DFT results

* Al3Li2AsS4 [I-4m2, #119]: derived from the RPA on formation and cohesion (on r²SCAN's orbitals) gravimetric heat of formation (RPA, exothermic positive) 4.305 kJ/g
* Ba5TeS4 [R-3m, #166]: derived from the RPA on formation and cohesion (on r²SCAN's orbitals) gravimetric heat of formation (RPA, exothermic positive) 2.404 kJ/g
* Al4RhLaSi2 [R-3m, #166]: derived from the RPA on formation and cohesion (on r²SCAN's orbitals) gravimetric heat of formation (RPA, exothermic positive) 1.072 kJ/g
* AlRh4FeSc2B2 [P4/mbm, #127]: derived from the RPA on formation and cohesion (on r²SCAN's orbitals) gravimetric heat of formation (RPA, exothermic positive) 1.390 kJ/g